Simulation summary

orthorhombic Tl2PtBrCl3 (Amm2) | r2SCAN+rVV10 | energy of formation: -0.90 eV/atom
hexagonal Mg4NiPtIn2 (P-6m2) | r²SCAN | energy of formation: -0.39 eV/atom
TlAgCoCl4 (I-4) | r2SCAN+U+rVV10 | energy of formation: -0.88 eV/atom
Cs3Tl2NpCl9 (P-3m1) | r2SCAN+rVV10 | energy of formation: -1.99 eV/atom
Ca3Pd7Ge4 (C2/m) | r²SCAN | energy of formation: -0.74 eV/atom
tetragonal Sr5AuIn4 (P4/mmm) | r²SCAN | energy of formation: -0.57 eV/atom
rhombohedral CaTiTa(PO4)3 (R3c) | r2SCAN+U | energy of formation: -2.88 eV/atom
cubic Y6Mg23Rh (Fm-3m) | r²SCAN | energy of formation: -0.14 eV/atom
CsNaPuCl6 (P-31c) | r2SCAN+rVV10 | energy of formation: -2.21 eV/atom
orthorhombic NbMnB3 (Cmcm) | r²SCAN | energy of formation: -0.65 eV/atom
trigonal CaCdCoF6 (P-31c) | r2SCAN+U | energy of formation: -2.97 eV/atom
tetragonal BaMgRh (P4/nmm) | r²SCAN | energy of formation: -0.29 eV/atom
monoclinic CuIrS2 (C2/m) | r²SCAN | energy of formation: -0.35 eV/atom
monoclinic C7H8ClN3O4S2 (P21) | r2SCAN+rVV10 | energy of formation: -0.33 eV/atom
La2MgPd4Ge3 (P-4m2) | r²SCAN | energy of formation: -0.86 eV/atom
tetragonal TaV2Rh (P42/mmc) | r²SCAN | energy of formation: -0.29 eV/atom